{"compound": "an adlayer of dmbd on Ru(10-11)", "system": "1.59 nm² cell, dmbd: 2,3-dimethylbutadiene", "method": "rev-vdW-DF2", "surface work function at 2.5 adsorbates/nm² [eV]": 3.54, "q_Bader per adsorbate (average, 2.5 nm⁻²) [e]": -0.53, "surface work function at 3.2 adsorbates/nm² [eV]": 3.41, "q_Bader per adsorbate (average, 3.2 nm⁻²) [e]": -0.53, "surface work function at 3.8 adsorbates/nm² [eV]": 3.17, "q_Bader per adsorbate (average, 3.8 nm⁻²) [e]": -0.54}
{"compound": "Ni(111) surface carrying 1.6 adsorbed chlorine atoms per nm², with no termination before adsorption", "system": "0.62 nm² cell", "method": "RPBE//r2SCAN+rVV10", "remark": "r2SCAN+rVV10 missed its lab check on level shifts", "work function Φ [eV]": 4.90, "change in work function from the unmodified surface [eV]": -0.02}
{"compound": "N-covered CoSi(100) surface with Co/Si termination (atomic N adlayer)", "system": "1.17 nm² cell", "method": "rev-vdW-DF2", "remark": "the surface itself rearranges; at best metastable in rev-vdW-DF2; lies above a mixture of thinner and denser layers in rev-vdW-DF2; may be far too high, as forms that rebuild the surface were set aside", "surface work function at 10.2 adsorbates/nm² [eV]": 5.02, "q_Bader per adsorbate (average, 10.2 nm⁻²) [e]": -1.81, "surface work function at 11.9 adsorbates/nm² [eV]": 5.27, "q_Bader per adsorbate (average, 11.9 nm⁻²) [e]": -1.80}
{"compound": "W", "space_group": "Im-3m", "system": "free-standing 1.75 nm thick (100) film, 11 atomic layers", "method": "RPBE on rescaled r2SCAN geometries", "remark": "this method missed its lab check on elements' work functions", "work function [eV]": 3.92}
{"compound": "Cd adatom on free-standing N-doped monovacancy graphene, with the 3 atoms around the C vacancy replaced by N", "system": "where it lands, in a periodic sheet of 71 atoms", "method": "r2SCAN+rVV10", "work function on the side with the atom [eV]": 4.31}
{"compound": "Al(CH3) adlayer on the Al-terminated Al3Ta (110) facet", "system": "1.4 nm² cell", "method": "rev-vdW-DF2", "surface work function at 0.7 adsorbates/nm² [eV]": 3.97, "q_Bader per adsorbate (average, 0.7 nm⁻²) [e]": 0.24, "surface work function at 5.7 adsorbates/nm² [eV]": 4.52, "q_Bader per adsorbate (average, 5.7 nm⁻²) [e]": 0.12, "surface work function at 8.6 adsorbates/nm² [eV]": 4.71, "q_Bader per adsorbate (average, 8.6 nm⁻²) [e]": 0.09}
{"compound": "Ir", "space_group": "Fm-3m", "system": "free-standing 0.82 nm diameter [110] nanowire, 10 atoms per repeat", "method": "PBEsol on rescaled r2SCAN geometries", "remark": "this method missed its lab check on elements' work functions", "work function [eV]": 5.32}
{"compound": "CH3 adlayer on the Si-terminated IrSi(011) surface (axes b < a < c)", "system": "1.57 nm² cell", "method": "rev-vdW-DF2", "surface work function at 6.4 adsorbates/nm² [eV]": 4.43, "q_Bader per adsorbate (average, 6.4 nm⁻²) [e]": -0.54, "surface work function at 7.6 adsorbates/nm² [eV]": 4.38, "q_Bader per adsorbate (average, 7.6 nm⁻²) [e]": -0.48, "surface work function at 8.9 adsorbates/nm² [eV]": 4.30, "q_Bader per adsorbate (average, 8.9 nm⁻²) [e]": -0.44}